Computed values

We ran scalar-relativistic r2SCAN on a pair of neutral Be and Ar atoms in vacuum (lowest-energy electronic state found) and found that its highest occupied molecular orbital energy at a separation of 0.3 Å is -1.74 eV, its highest occupied molecular orbital energy at a separation of 0.35 Å is -1.99 eV, its highest occupied molecular orbital energy at a separation of 0.4 Å is -2.16 eV, its highest occupied molecular orbital energy at a separation of 0.45 Å is -2.26 eV, its highest occupied molecular orbital energy at a separation of 0.5 Å is -2.31 eV and its highest occupied molecular orbital energy at a separation of 0.6 Å is -3.17 eV.
We ran scalar-relativistic r2SCAN on a pair of neutral O and La atoms in vacuum (lowest-energy electronic state found) and found that its highest occupied molecular orbital energy at a separation of 0.6 Å is -3.49 eV, its highest occupied molecular orbital energy at a separation of 0.7 Å is -3.29 eV, its highest occupied molecular orbital energy at a separation of 0.8 Å is -2.87 eV, its highest occupied molecular orbital energy at a separation of 0.9 Å is -2.45 eV, its highest occupied molecular orbital energy at a separation of 1 Å is -2.40 eV and its highest occupied molecular orbital energy at a separation of 1.1 Å is -2.41 eV.
When a pair of neutral Ca and Mo atoms in vacuum (lowest-energy electronic state found) is calculated with scalar-relativistic r2SCAN, the highest occupied molecular orbital energy at a separation of 1.2 Å is -3.98 eV, the highest occupied molecular orbital energy at a separation of 1.3 Å is -4.08 eV, the highest occupied molecular orbital energy at a separation of 1.4 Å is -3.77 eV, the highest occupied molecular orbital energy at a separation of 1.5 Å is -3.55 eV, the highest occupied molecular orbital energy at a separation of 1.6 Å is -3.43 eV and the highest occupied molecular orbital energy at a separation of 1.8 Å is -3.25 eV.
We ran scalar-relativistic r2SCAN on a pair of neutral Co and As atoms in vacuum (lowest-energy electronic state found) and found that its highest occupied molecular orbital energy at a separation of 1.2 Å is -4.18 eV, its highest occupied molecular orbital energy at a separation of 1.3 Å is -4.64 eV, its highest occupied molecular orbital energy at a separation of 1.4 Å is -4.80 eV, its highest occupied molecular orbital energy at a separation of 1.5 Å is -4.67 eV, its highest occupied molecular orbital energy at a separation of 1.6 Å is -4.86 eV and its highest occupied molecular orbital energy at a separation of 1.8 Å is -4.90 eV.
We ran scalar-relativistic r2SCAN on an isolated pair of neutral I and Re atoms (lowest electronic state found) and found that its highest occupied molecular orbital energy at a separation of 0.9 Å is -4.59 eV, its highest occupied molecular orbital energy at a separation of 1 Å is -4.79 eV, its highest occupied molecular orbital energy at a separation of 1.1 Å is -4.68 eV, its highest occupied molecular orbital energy at a separation of 1.2 Å is -4.58 eV, its highest occupied molecular orbital energy at a separation of 1.3 Å is -4.15 eV and its highest occupied molecular orbital energy at a separation of 1.4 Å is -4.58 eV.
When a pair of neutral P and Br atoms in vacuum (lowest-energy electronic state found) is calculated with scalar-relativistic r2SCAN, the highest occupied molecular orbital energy at a separation of 0.5 Å is -3.27 eV, the highest occupied molecular orbital energy at a separation of 0.6 Å is -3.27 eV, the highest occupied molecular orbital energy at a separation of 0.7 Å is -3.10 eV, the highest occupied molecular orbital energy at a separation of 0.8 Å is -3.30 eV, the highest occupied molecular orbital energy at a separation of 0.9 Å is -3.29 eV and the highest occupied molecular orbital energy at a separation of 1 Å is -3.30 eV.
We ran scalar-relativistic r2SCAN on an isolated pair of neutral F and Br atoms (lowest electronic state found) and found that its highest occupied molecular orbital energy at a separation of 1.6 Å is -7.30 eV.
We ran scalar-relativistic r2SCAN on a pair of neutral N and La atoms in vacuum (lowest-energy electronic state found) and found that its highest occupied molecular orbital energy at a separation of 0.5 Å is -1.86 eV, its highest occupied molecular orbital energy at a separation of 0.6 Å is -3.64 eV, its highest occupied molecular orbital energy at a separation of 0.7 Å is -3.41 eV, its highest occupied molecular orbital energy at a separation of 0.8 Å is -2.22 eV, its highest occupied molecular orbital energy at a separation of 0.9 Å is -2.81 eV and its highest occupied molecular orbital energy at a separation of 1 Å is -2.52 eV.
When a pair of neutral Ti and Sr atoms in vacuum (lowest-energy electronic state found) is calculated with scalar-relativistic r2SCAN, the highest occupied molecular orbital energy at a separation of 1.2 Å is -3.85 eV, the highest occupied molecular orbital energy at a separation of 1.3 Å is -3.14 eV, the highest occupied molecular orbital energy at a separation of 1.4 Å is -2.69 eV, the highest occupied molecular orbital energy at a separation of 1.5 Å is -2.40 eV, the highest occupied molecular orbital energy at a separation of 1.6 Å is -2.26 eV and the highest occupied molecular orbital energy at a separation of 1.8 Å is -2.80 eV.
We ran scalar-relativistic r2SCAN on a pair of neutral Ne and Se atoms in vacuum (lowest-energy electronic state found) and found that its highest occupied molecular orbital energy at a separation of 2.8 Å is -5.92 eV and its highest occupied molecular orbital energy at a separation of 3 Å is -5.94 eV.
We ran scalar-relativistic r2SCAN on a pair of neutral In and W atoms in vacuum (lowest-energy electronic state found) and found that its highest occupied molecular orbital energy at a separation of 0.4 Å is -5.04 eV, its highest occupied molecular orbital energy at a separation of 0.45 Å is -4.89 eV, its highest occupied molecular orbital energy at a separation of 0.5 Å is -4.68 eV, its highest occupied molecular orbital energy at a separation of 0.6 Å is -4.98 eV, its highest occupied molecular orbital energy at a separation of 0.7 Å is -4.62 eV and its highest occupied molecular orbital energy at a separation of 0.8 Å is -4.37 eV.
When a pair of neutral Mg and Sr atoms in vacuum (lowest-energy electronic state found) is calculated with scalar-relativistic r2SCAN, the highest occupied molecular orbital energy at a separation of 1.1 Å is -2.80 eV, the highest occupied molecular orbital energy at a separation of 1.2 Å is -2.96 eV, the highest occupied molecular orbital energy at a separation of 1.3 Å is -2.95 eV, the highest occupied molecular orbital energy at a separation of 1.4 Å is -3.00 eV, the highest occupied molecular orbital energy at a separation of 1.5 Å is -3.05 eV and the highest occupied molecular orbital energy at a separation of 1.6 Å is -3.09 eV.